Simulation summary

Q: What does r2SCAN on HSE06 geometries give for Ta substituting for Hf (Ta_{Hf}) in HfO4Zr (Pc) (polar orthorhombic phase, Hf and Zr in alternate (001) planes, charge -1, spin 1, about C1 symmetry, nucleus: Zr with 7 O at 2.05 to 2.33 Å, 3.36 Å from the atom with the most spin) (remark: not checked against measurements)?
A: The quadrupole coupling eQVzz/h of ⁹¹Zr is 18.6 MHz.

Task: estimate the r2SCAN on HSE06 geometries result for Ca on Zr's site in monoclinic ZrO2 (P21/c) (charge -1, spin 1/2, about C1 symmetry, nucleus: Zr with 7 O at 2.03 to 2.31 Å, 4.55 Å from the atom with the most spin) (remark: this charge is never the stable one).
Answer: quadrupole coupling eQVzz/h of ⁹¹Zr -24.4 MHz and net spin on the atom (in its Voronoi cell) -0.001 electrons

Q: What does DD-PBE0 on HSE06 geometries give for a vacancy of O next to interstitial H in ZrSiO4 (I41/amd) (charge -2, spin 1/2, about C1 symmetry, nucleus: Zr with 1 H at 1.87 Å and 6 O at 2.23 to 2.66 Å, with the most spin) (remark: not checked against measurements)?
A: The quadrupole coupling eQVzz/h of ⁹¹Zr is -20.6 MHz.